Task: estimate the PBEsol+DMFT result for V2MnRu3 (101) in P4/mmm (thickness t = 5.7 Å) (remark: not the ground state).
Answer: computed bandgap energy 0.0 eV